Calculated properties

formula, space group, theory, density of states at the Fermi level [per eV per atom]
tetragonal V-Fe-Pt compound V₂FePt, P4/mmm, r²SCAN, 0.70
tellurohauchecornite (BiNi₉TeS₈), -, r²SCAN, 0.48
CaPdCu4, P-6m2, r²SCAN, 0.30
tetragonal La-Rh-Zn-Ga compound La₂Rh₄ZnGa₃, P4̄m2, r²SCAN, 0.45
tetragonal La-Sc-Mg compound La₂ScMg₅, I4/mmm, r²SCAN, 0.85
monoclinic Pt-Cu-Sn compound Pt₄CuSn, C2/m, r²SCAN, 0.41
tetragonal Pd-Cu-Bi compound Pd₄Cu₃Bi, P4/mmm, r²SCAN, 0.34
Ca3Pd7Sb4, C2/m, r²SCAN, 0.39
monoclinic Fe-Rh-Ir compound FeRh₃Ir₄, C2/m, r²SCAN, 0.98
orthorhombic Sr-Zn-In compound Sr₃Zn₃In₂, Cmcm, r²SCAN, 0.55
monoclinic Ba₄GeSI₂, P2/m, r2SCAN+rVV10, 0.062
tetragonal Ag-Au-Ga compound Ag₆AuGa, P4/mmm, r²SCAN, 0.25